Simulation summary

Formula	Symmetry	System	Method	Remark	Result
interstitial In in amorphous Ti$_{42}$C$_{17}$N$_{41}$	-	relaxation started from the biggest holes in the network, averaged over sites	r2SCAN	a learned potential made the glass	electrons lost by In at the lowest-barrier hop's transition state (Bader analysis) 0.96 e; Bader atomic volume of In at the saddle point of the lowest-barrier jump 18.1 Å³; local magnetic moment of In at the transition state of the lowest-barrier jump 0.0 μB; nearest-neighbour distance of In at the saddle point of the lowest-barrier hop 2.16 angstrom
bixbyite indium(III) oxide	No. 206	point defect $\mathrm{V_{O}}$, charge +2, atom: In with 5 O at 2.09 to 2.15 Å, 2.4 Å from the defect	r2SCAN	-	ground-state partial charge on indium from Bader analysis 1.86 e; Bader charge difference Δq of In (defective minus pristine crystal) -0.08 e
single In impurity in organosilicate low-k glass (SiCOH) with one methyl group for each three Si	-	q = 0, ensemble mean over amorphous models, lowest-energy site in each	r2SCAN	the glass is a bond-switching model	net Bader charge of In 0.14 e; total spin moment of the cell 1 μB
extra indium atom in fluorosilicate glass (SiOF) with F content of 7%	-	q = 0, ensemble mean over amorphous models, lowest-energy site in each	r2SCAN	the glass is a bond-switching model	net Bader charge of In 0.19 e; total spin moment of the cell 1 μB
interstitial In in amorphous Ta$_{2}$O$_{5}$	-	q = +1, ensemble mean over amorphous models, lowest-energy site in each	r2SCAN	a learned potential made the glass	net Bader charge of In 0.92 e; total spin moment of the cell 0 μB
pristine am-InGaZnO$_{4}$ surface	-	surface In atom (bonded to 4 O, and to Cl of the adsorbate; 1.2 Å below the adsorbate-free surface's top heavy atom) beside intact adsorbed MoO2Cl2, 0.86 nm⁻² coverage	r2SCAN on r2SCAN+rVV10 geometries	one small patch, and a learned potential made the glass; partly dissociated, with a bond stretched by over 18%; at best metastable, as a reacted form is lower	initial-state Bader charge of In (no core hole) 1.85 e; Q$_{Bader}$ of In (final state, incl. core-hole charge) 2.27 e
one In atom on free-standing monolayer 1H-MoSe2 with a vacancy of one Mo and three of its Se neighbours (cut from the upper face)	-	where it lands from above	r2SCAN+rVV10	-	net Bader charge of In 0.49 e; site-projected moment of In (Hirshfeld scheme) 0.06 μB; total spin moment of the cell 1 μB; shortest indium–molybdenum distance 3.25 angstrom
gaseous tris(dimethylamido)indium (In(NMe2)3)	-	In atom (bonded to 3 N), in the isolated-molecule limit	r2SCAN on r2SCAN+rVV10 geometries	-	initial-state Bader charge of In (no core hole) 1.51 e; Q$_{Bader}$ of In (final state, incl. core-hole charge) 1.83 e
one In atom on suspended single-layer 1T-PtS$_{2}$ with a closest-spaced pair of V_S, one per face	-	at its adsorption site	r2SCAN+rVV10	-	net Bader charge of In 0.60 e; site-projected moment of In (Hirshfeld scheme) 0.01 μB; total spin moment of the cell 1 μB; shortest indium–platinum distance 2.98 angstrom
α-cristobalite SiO2(101) with 4.9 single silanols per nm²	-	In atom (in Cl3HHfInO2; bonded to 2 O, and to 2 O of the surface) of the adsorbed product of the step In-O-H* + HfCl4 → In-O-HfCl3* + HCl (earlier: InMe3 binds at O-H and loses Me as CH4, then H2O replaces the grafted group's Me with OH, releasing CH4 (twice)), coverage 0.61 per nm²	r2SCAN on r2SCAN+rVV10 geometries	the product may have lower forms	initial-state Bader charge of In (no core hole) 1.95 e; Q$_{Bader}$ of In (final state, incl. core-hole charge) 2.43 e; extra electrons in the adsorbate's Bader volumes with the core hole relative to the ground state (overestimate of charge transfer) 0.24
β-Si$_{3}$N$_{4}$(0001) termination carrying 6.0 NH$_{2}$ + 6.0 NH per nm²	-	In atom (in CH5InN; bonded to N and C, and to 3 N of the surface) of the adsorbed product of the step N-InMe2* + NH3 → N-InMe(NH2)* + CH4 (earlier: InMe3 binds at N-H and loses Me as CH4), 0.67 nm⁻² coverage	r2SCAN on r2SCAN+rVV10 geometries	the product may have lower forms	initial-state Bader charge of In (no core hole) 1.57 e; Q$_{Bader}$ of In (final state, incl. core-hole charge) 1.95 e; extra electrons in the adsorbate's Bader volumes with the core hole relative to the ground state (overestimate of charge transfer) 0.35
NiSi	Pnma	In migration by the interstitial mechanism, axes b < a < c	r2SCAN	-	Bader charge of In in the lowest-energy configuration 0.53 e; In magnetic moment in the lowest-energy configuration 0.0 μB; relaxation volume Ω$_{rel}$ of the lowest-energy state 27.4 Å³; closest In-Ni contact in the lowest-energy structure 2.48 angstrom; closest In-Si contact in the lowest-energy structure 2.53 angstrom
indium phosphide	-	$\mathrm{H_{i}}$–$\mathrm{O_{P}}$, charge +2, atom: In with 1 O at 2.29 Å and 3 P at 2.53 to 2.56 Å, 2.3 Å from the defect	r2SCAN	-	ground-state partial charge on indium from Bader analysis 0.96 e; Bader charge difference Δq of In (defective minus pristine crystal) 0.14 e
aluminum nitride	No. 186	In substituting for Al at the I2 intrinsic stacking fault on (0001), net charge 0 e	r2SCAN	-	indium Bader net charge at the nearest site to the fault plane 1.52 e; d$_{NN}$(In), site closest to fault plane 2.096 angstrom; Bader charge of In far from the fault 1.56 e; nearest-neighbor distance of In far from the fault 2.093 angstrom; relaxation volume Ω$_{rel}$ in the bulk-like region distant from the fault 8.9 Å³
silicon carbide	No. 186	In_Si at a triple Shockley stacking fault (3SSF) of type (5,3) on (0001), 4H, Zhdanov sequence towards the Si face, q = -1	r2SCAN (VASP)	-	indium Bader net charge at the nearest site to the fault plane 1.2 e; d$_{min}$(In–C) at the site closest to the fault plane 2.120 angstrom; off-site shift Δr(In) at the site closest to the fault 0.00 angstrom; Bader charge of In far from the fault 1.2 e; smallest indium–carbon separation well away from the fault 2.122 angstrom; off-center displacement of In far from the fault 0.01 angstrom